Simulation summary

Q: What does r²SCAN give for Mg2Hg2Zn3CuS8 (Pm)?
A: The R at 589 nm is 15.87 %, the n(589 nm) is 2.301, the extinction coefficient κ (λ = 589 nm) is 0.209, the n(193 nm) is 2.583 and the extinction coefficient κ (λ = 193 nm) is 1.361.

Task: estimate the PBEsol result for TiVB2 (Pmc21) (at 5 GPa).
Answer: calculated band gap 0.00 eV

Q: What does LAK give for Ge6SSe2Te3 (C2/m) (remark: doubtful: this method may have relaxed the cell to another structure than the given one)?
A: The formation energy from the elements is 0.03 eV/atom.

Q: What does r²SCAN give for B6NP5 (Pmm2) (+3% biaxial strain in the (001) plane)?
A: The calculated band gap is 1.04 eV.

Task: estimate the PET-OMat-S (machine-learned potential) result for Hg7Cu (Fmmm) (remark: without LO-TO splitting).
Answer: highest phonon wavenumber at q = 0 (without LO–TO splitting) 128 1/cm

Task: estimate the PBEsol result for Ba3Ag2P4 (C2/m).
Answer: cell volume per atom 24.3 Å³ per atom

Task: estimate the HSE06 result for Co2Au10InSn3 (Cm) (spins alternating (110) planes).
Answer: cell volume per atom 18.3 Å³ per atom

Task: estimate the PBEsol+DMFT result for SrPdCl6 (R-3m).
Answer: maximum dynamically screened moment of a d shell in the paramagnetic state 0.000 Bohr magnetons and largest instantaneous d-electron local moment 1.064 Bohr magnetons

Q: What does HSE12s give for CTe2 (P42/mnm) (remark: doubtful)?
A: The harmonic mean of the directional hole effective masses is 0.743 mₑ.

Task: estimate the PBEsol result for Pt2Ga (P63/mmc) (on the lattice of Pt2Al).
Answer: DOS near E_F (about ±0.2 eV) 0.329 states/eV per atom

Task: estimate the HSE06 result for TlAt (Fm-3m).
Answer: electron effective mass m* 0.26 mₑ

Task: estimate the r²SCAN result for an ultrathin sheet of MgCl2.
Answer: harmonic mean of the directional hole effective masses 0.979 mₑ

Q: What does rev-vdW-DF2 give for HfGeO4 (Cmmm)?
A: The harmonic mean of the directional hole effective masses is 1.701 mₑ and the median of the energy distribution of optical transitions is 8.614 eV.

Task: estimate the rev-vdW-DF2+SOC result for SnReS2Se2 (P-3m1).
Answer: DOS near E_F (about ±0.2 eV) 0.635 states/eV per atom, largest single-site spin moment (m_max) 0.517 Bohr magnetons and maximum absolute m_orb over all atomic sites 0.194 Bohr magnetons

Q: What does HSE06 give for Mg3MoN4 (Pmn21)?
A: The maximum distance from Mo to its first-shell neighbors is 1.859 angstrom.

Task: estimate the AM05 result for Sr4ZnO5 (I4).
Answer: calculated band gap 2.65 eV